{"formula": "hafnium–oxygen bond rupture by H2O2 in water, with the oxygen–oxygen bond preserved, for the HfF3–OSi(OH)3 cluster representing hafnium silicate", "case": "3 further explicit waters, etchant at 1 mol/L, a path on which the metal first binds the new group", "xc": "PBE0-D3(BJ)/SMD//B3LYP-D4", "remark": "this method missed its lab check; the change with temperature is unreliable; the metal has fewer neighbors than in many solids, so may react far more easily than its film; the metal may hold too few waters; ωB97M-V's barriers on metals are below measured ones; forms with a further bridge, which can be much lower, were left out", "decadic logarithm of the Eyring–Polanyi rate per bond in s⁻¹ at 80 °C with etchant at 1 mol dm⁻³": 4.1}
{"formula": "tetragonal HfO2 (P42/nmc) with cation sites 12.5% occupied by Ta and 3.12% vacant as charge compensation", "case": "stress-free, one quasi-random Hf27Ta4O64 cell", "xc": "LDA", "remark": "not checked against measurements; the tetragonal cell is distorted, and is tetragonal only on average", "mean high-frequency relative permittivity": 5.27}
{"formula": "Ir adatom on freestanding pristine h-BN monolayer, biaxially stretched by 4%", "xc": "HSE06+rVV10 on r2SCAN+rVV10 geometries", "remark": "the same calculation in r2SCAN+rVV10 missed its lab check", "E_ads at the most favorable site, referenced to the isolated atom, positive for binding [eV]": 1.29, "E_TS (through-sheet penetration, free atom = 0) [eV]": 2.42}
{"formula": "AlH2F adsorbed on Al/Ir-terminated IrAl(110)", "xc": "RPBE//rev-vdW-DF2", "remark": "the same calculation in rev-vdW-DF2 missed its lab check; a bond is so stretched that an adsorbate may be little more than its pieces", "adsorption energy E_ads (negative = bound) [eV]": -3.08, "ΔE_f (vs. Al(s), HF(g), H2(g)) [eV]": -3.50}
{"formula": "Ti at the coincidence interface of Mo(110) with bcc Ta(110)", "case": "one solute atom per 0.63 nm², matched at 9:8 surface cells, rotated by 19.5°, Ta strained by 1.1% and 1.1%", "xc": "PBEsol", "remark": "the same calculation in r2SCAN missed its lab check; an idealized interface, with no sites tried inside the Ta; an atom of the conductor has entered the other material", "change in ideal work of separation per segregant atom, Rice-Wang thermodynamic model, segregant on the Mo fracture surface (negative if embrittling) [eV]": -0.20}
{"formula": "gas-phase dissociative electron attachment e⁻ + Al(vinyl) → Al + C2H3⁻", "xc": "r2SCAN-D4//ωB97X-D3(BJ)", "remark": "not checked against measurements", "E_th (thermochemical, 0 K) [eV]": 2.70}
{"formula": "polar orthorhombic Hf0.5Zr0.5O2 with both Si substitution (6.25% of cation sites) and uncompensated O-site vacancies (3.12% of O sites)", "case": "stress-free, one quasi-random Hf15Zr15Si2O62 cell, single domain, axis 1 the long one and 3 along the polarization as counted from fluorite", "xc": "LDA", "remark": "not checked against measurements", "stiffness coefficient C11 [GPa]": 340, "stiffness coefficient C22 [GPa]": 383, "stiffness coefficient C33 [GPa]": 391, "stiffness coefficient C23 [GPa]": 137, "stiffness coefficient C13 [GPa]": 122, "stiffness coefficient C12 [GPa]": 140}
{"formula": "bare RuAl(110)", "case": "surface Al atom (bonded to 6 Ru and 4 Al, and to Al of the adsorbate; 0.1 Å below the adsorbate-free surface's top heavy atom) beside intact adsorbed AlMe3, coverage 1.00 per nm²", "xc": "r2SCAN on r2SCAN+rVV10 geometries", "ground-state QTAIM charge of Al [e]": 1.78, "final-state Bader charge of Al, including the core-hole charge [e]": 0.17}